La2NiCu2 (No. 12), (20-1)-oriented surface
functional: RPBE
remark: on (20−1), next to Cu, La and Ni
RPBE activation energy for N2* dissociation: 1.02 eV
dissociative adsorption barrier of gas-phase N2 (RPBE): 0.52 eV
final-state energy EFS for N2 dissociation (adjacent fragments, RPBE): -1.58 eV
ETS for N2 dissociation in RPBE: 0.52 eV